Simulation summary

(101)-oriented alpha-cristobalite SiO2 with 4.9 Q3 Si-OH surface sites per nm², band of the Si-O stretch of OH bonded to Si (mixed with the bend of OH bonded to Si; motion of the slab's own bonds; one mode per cell) at the reacting site after the step O-MoOCl3* + H2S → O-MoOCl2(SH)* + HCl (earlier: MoOCl4 binds at O-H and loses Cl as HCl), 1.6 nm² per periodic cell | rev-vdW-DF2 (remark: the product may have lower forms) | average interatomic distance in the bonds that stretch: 1.643 Å